a single Cr adatom on Ru(10-10) by r²SCAN+rVV10 (remark: this method missed its lab check on metal adatoms; the slab's magnetism may be an artefact) -> adsorption energy from the free atom (negative if bound) -3.643 eV